Calculated properties

Bi$_2$PbSe$_2$Te$_2$ (space group P2/m), +3% uniaxial strain along [100], other dimensions held | rev-vdW-DF2 | theoretical band gap: 0.3 eV
In$_2$PSr$_4$ (space group I4$_1$/amd) | GGA-PBEsol | theoretical band gap: 0.0 eV
L12 NbRu$_3$, +2.4% uniaxial strain along [110] | vdW-DF | theoretical band gap: 0.0 eV; vs expt.: unstrained NbRu3 (phase not stated): band gap 0 eV (a metal, no gap)
orthorhombic ZnSiN2 (space group Pna21) | HSE | theoretical band gap: 4.8 eV
NbS$_8$Sn$_2$Ti (space group P3m1) | WC | theoretical band gap: 0.0 eV
FeMnO$_7$Sr$_3$ (space group Cmcm) | r2SCAN+rVV10 (remark: not the ground state) | theoretical band gap: 0.0 eV
Cu$_4$Ge$_4$La$_3$ (space group I$\bar{4}$3m) | HSE | theoretical band gap: 0.0 eV
Ge$_3$Mo$_5$ (space group I4/mcm), +1.5% uniaxial strain along [001] | HSE | theoretical band gap: 0.0 eV; vs expt.: unstrained Ge3Mo5 (I4/mcm): band gap 0 eV (metallic, no gap)